r²SCAN gives K3RbS2 in P-4m2 (at 0.5 GPa) a lattice constant a of 5.264 Å, a lattice constant c of 7.443 Å, a density of 2.149 g/cm³, a mean distance to the nearest neighbour of 3.213 Å and a mean distance from the K site to its 4 nearest neighbours of 3.213 Å.